DFT results

gaseous C2H5Br, name: bromoethane; ωB97M-V//ωB97X-D3(BJ) (remark: not checked against measurements); adiabatic electron affinity (anion is a weakly bound complex of fragments): 0.50 eV; vertical detachment energy of the anion (weakly bound fragments): 3.41 eV
2H-WSe2 (P63/mmc) with Ta on 4.17% of the W sites (6.7×10²⁰ cm⁻³), bulk layered crystal, periodic array of neutral dopants, at the undoped r2SCAN+rVV10 lattice, no spin-orbit coupling; LAK on r2SCAN+rVV10 geometries (remark: not checked against measurements); shift of the valence band maximum on doping, referenced to the host atomic cores: 0.077 eV; Bloch character retained by the valence band edge: 96 %; Ta character of the VBM: 3.5 %; dopant-induced CB edge shift (host-core reference): 0.036 eV; Bloch character retained by the conduction band edge: 98 %; Ta share of the CB edge: 0.5 %
Ti7Br16 in Pnnm; RPBE//rev-vdW-DF2 (remark: has imaginary modes; open d shells are described poorly without a U; on a k-mesh that can miss the band edges); calculated band-gap energy: 0.00 eV
gas-phase dissociation styrene → Ph + C2H3; PBE0-D3(BJ)//ωB97X-D3(BJ) (remark: not checked against measurements); bond dissociation energy (BDE) at 0 K: 4.85 eV